{"compound": "Li3ZnInGe2", "space_group": "R3m", "method": "HSE06", "calculated band gap [eV]": 0.2}
{"compound": "PdGeI6", "space_group": "R3", "method": "rev-vdW-DF2", "magnetic moment [μB/atom]": 0.0}